Computed values

Crystal & Case & Theory & Remark & Result \\
\hline
a free-standing (100) film of 4 cation layers cut from polar orthorhombic (Pca21) HfO2 & polar axis c, bare & r2SCAN on r2SCAN+rVV10 geometries & not checked against measurements & surface energy (mean of both faces) 1.66 J/m2; energy relative to the bulk monoclinic (P21/c) phase 715.3 meV per cation; energy of the crystal that it was cut from relative to the bulk monoclinic (P21/c) phase 61.7 meV per cation; magnitude of the difference between its faces' vacuum levels 0.00 eV \\
a free-standing (110) film of 8 cation layers cut from monoclinic (P21/c) ZrO2 & with 3 HF taken up on each face per 39 Å² cell & PBEsol on r2SCAN+rVV10 geometries & not checked against measurements & surface energy (mean of both faces, relative to the crystal and free HF at 0 K) -0.90 J/m2; energy relative to the bulk monoclinic (P21/c) phase and free HF at 0 K -269.2 meV per cation; energy change from the bare film (per HF taken up, negative if favorable) -1.818 eV \\
free-standing Hf0.5Zr0.5O2 slab (parent phase: monoclinic P21/c, orientation: (010), cation layers: 6) & hafnium and zirconium in alternating planes, 1 × (replacement of 3 O with 2 N) on each side per 27 Å² surface cell & LDA on r2SCAN+rVV10 geometries & not checked against measurements & surface energy (mean of both faces, relative to the crystal and free NH3 and H2O at 0 K) 5.12 J/m2; energy relative to the bulk monoclinic (P21/c) phase and free NH3 and H2O at 0 K 1414.5 meV per cation; energy change from the bare film (per 3 O replaced by 2 N, taking up NH3 and giving off H2O, negative if favorable) 5.756 eV; magnitude of the difference between its faces' vacuum levels 1.90 eV \\